Calculated properties

Formula  Space group  Theory  Electrons per atom (filled shells, Y 4d)  Band centre from the Fermi level (filled shells, Y 4d) [eV]  Electrons per atom (filled shells, Ni 3d)  Band centre from the Fermi level (filled shells, Ni 3d) [eV]
Y7Ni16  I-42m  DFT (r2SCAN)  2.3  -2.56  8.9  -1.85